Calculated properties

Calculations on ilmenite-type MnGeO3 (R-3) (ion: Li, by: interstitial, directions: 1) with a learned potential (on structures that it relaxed and DFT didn't) yield a migration barrier for interstitial Li along the easiest path, by a learned potential of 2.33 eV.

Calculations on Sc2Hf5O13 (P1, No. 1) (ion: Li, by: interstitial, directions: 1) with a learned potential (on structures that it relaxed and DFT didn't) yield a migration barrier for interstitial Li along the easiest path, by a learned potential of 1.81 eV.